Calculations on Al(CH3CH(CH2)CH3)2Cl adsorbed on Al/Cu-terminated θ-CuAl2(101) with RPBE//rev-vdW-DF2 (remark: the same calculation in rev-vdW-DF2 missed its lab check) yield an adsorption energy E_ads (negative = bound) of -0.22 eV and a formation energy referenced to solid Al and gas-phase CH4, HCl and H2 of 5.03 eV.

With r²SCAN+rVV10 on r²SCAN geometries, we obtain for an extra Zr atom in amorphous Si3N4 (charge 0, mean over cells' lowest sites) (remark: not checked against measurements; a learned potential made the glass; the guest binds to a flaw of the glass in some cells) an insertion energy relative to bulk Zr of -0.68 eV and a solution energy (atomic Zr reference) of -6.63 eV.